Simulation summary

When Mo_Si in 4H-silicon carbide (4H polytype, quasicubic silicon site, +2 charge state, defect density 1 × 10²⁰ cm⁻³, without phonon-electron scattering, orientational average) is calculated with PBEsol (partly with r²SCAN force constants) + T-matrix and Boltzmann transport (remark: the same calculation in r2SCAN missed its lab check on dopants that give free carriers; from a small supercell, whose images affect the defect strongly), the lattice thermal conductivity at room temperature with defect scattering from the mass difference only is 183 W/m-K.